DFT results

amorphous InGaZnO₄ with a low mass density of 5.24 g cm⁻³, O atom (bonded to 1 In, 1 Ga and 1 Zn at 1.84 to 2.08 Å) (the higher in coupling of 2 such), quenched sample no. 5, free of defects by r2SCAN with semicore states (remark: such values missed their lab check; a learned potential made the glass) -> C_Q (e²qQ/h) of ¹⁷O 4.43 MHz
a-Ga-Zn-O (cation ratio Ga:Zn = 1:1), O atom (bonded to 3 Ga; 2.62 Å from the defect) at an O vacancy holding one H (charge +1; as H on metal; the missing O was bonded to 3 Ga; nearest metals Ga at 1.7 Å, Ga at 2.0 Å, Ga at 2.7 Å, Zn at 3.2 Å and Zn at 3.2 Å) by r²SCAN (remark: such values missed their lab check; a learned potential made the glass) -> C_Q (e²qQ/h) of ¹⁷O 6.05 MHz, electric field gradient asymmetry parameter 0.12
amorphous In-Ga-Zn-O (In:Ga:Zn = 3:1:1), O atom (bonded to 1 In and 2 Ga; 3.09 Å from the defect) at interstitial H (charge -1; as a hydroxyl; nearest metals Ga at 2.5 Å, In at 2.7 Å, In at 3.0 Å, In at 3.0 Å and In at 3.3 Å) by LAK on r2SCAN geometries (remark: such values missed their lab check; a learned potential made the glass; it may ionize in a larger cell; metals trap two of the electrons, and in HSE06 such forms are almost never as stable as charge +1; includes a lasting rearrangement of the glass) -> C_Q (e²qQ/h) of ¹⁷O 5.08 MHz
amorphous In-Zn oxide (In:Zn = 1:5), O atom (bonded to 2 In and 2 Zn; 3.46 Å from the defect) at an O vacancy (charge 0; the missing O was bonded to 3 In; nearest metals In at 1.8 Å, In at 1.9 Å, In at 2.3 Å, Zn at 3.1 Å and Zn at 3.2 Å) by r²SCAN (remark: such values missed their lab check; a learned potential made the glass) -> C_Q (e²qQ/h) of ¹⁷O -2.59 MHz, electric field gradient asymmetry parameter 0.44